{"formula": "Na₅O₄PTe", "sg": "#129", "xc": "r²SCAN+D4", "remark": "without LO-TO splitting", "top zone-centre optical mode [1/cm]": 1047}
{"formula": "C₃H₂₀Cl₂N₂O₅Pt", "sg": "#2", "case": "at 1.5 GPa", "xc": "rVV10", "remark": "without LO-TO splitting", "top zone-centre optical mode [1/cm]": 3605}
{"formula": "intermetallic Rh₂CoAl₃", "sg": "#123", "xc": "PBEsol", "remark": "without LO-TO splitting", "top zone-centre optical mode [1/cm]": 408}
{"formula": "manganese chromium titanium selenide (MnCr₂TiSe₆)", "sg": "#146", "xc": "PET-OMat-S (machine-learned potential)", "remark": "without LO-TO splitting", "top zone-centre optical mode [1/cm]": 251}
{"formula": "Ba2SrBr6", "sg": "P-62m", "xc": "SevenNet-l3i5 (machine-learned potential)", "remark": "without LO-TO splitting", "top zone-centre optical mode [1/cm]": 135}
{"formula": "tantalum iron antimonide (Ta₆FeSb₂)", "sg": "#189", "xc": "MACE-MPA-0 (machine-learned potential)", "remark": "without LO-TO splitting", "top zone-centre optical mode [1/cm]": 176}
{"formula": "C₃₄H₂₆", "sg": "#2", "case": "at 0.5 GPa", "xc": "r²SCAN+D3(BJ)", "remark": "without LO-TO splitting", "top zone-centre optical mode [1/cm]": 3207}
{"formula": "Ta3Nb4C2N5", "sg": "R3m", "xc": "MACE-MPA-0 (machine-learned potential)", "remark": "without LO-TO splitting", "top zone-centre optical mode [1/cm]": 569}
{"formula": "intermetallic TiFe₂Ga", "sg": "#123", "xc": "PBEsol", "remark": "without LO-TO splitting", "top zone-centre optical mode [1/cm]": 311}
{"formula": "vanadium niobium boride (V₂NbB₄)", "sg": "#71", "xc": "PET-OMat-S (machine-learned potential)", "remark": "without LO-TO splitting", "top zone-centre optical mode [1/cm]": 772}
{"formula": "intermetallic PtZn₇", "sg": "#225", "xc": "SevenNet-0 (machine-learned potential)", "remark": "without LO-TO splitting", "top zone-centre optical mode [1/cm]": 183}
{"formula": "manganese iridium phosphide (MnIrP)", "sg": "#189", "xc": "SevenNet-l3i5 (machine-learned potential)", "remark": "without LO-TO splitting", "top zone-centre optical mode [1/cm]": 497}
{"formula": "HfTiAsB", "sg": "P63mc", "xc": "PET-MAD-S 1.6 (machine-learned potential)", "remark": "without LO-TO splitting", "top zone-centre optical mode [1/cm]": 576}
{"formula": "intermetallic Li₄Zn₃", "sg": "#166", "case": "started as C2/m", "xc": "WC", "remark": "without LO-TO splitting", "top zone-centre optical mode [1/cm]": 446}
{"formula": "ordered RbMg₀.₅Cd₀.₅F₃", "sg": "#225", "xc": "SevenNet-l3i5+D3(BJ) (machine-learned potential)", "remark": "without LO-TO splitting", "top zone-centre optical mode [1/cm]": 490}
{"formula": "NiAl2B2", "sg": "P4/mbm", "xc": "PBEsol", "remark": "without LO-TO splitting", "top zone-centre optical mode [1/cm]": 804}